Computed values

According to rev-vdW-DF2, CNH on Rh(111) has a minimum adsorbate–surface C–Rh distance of 2.04 Å, a C–N bond distance in the adsorbate of 1.25 Å and a N–H bond distance in the adsorbate of 1.02 Å.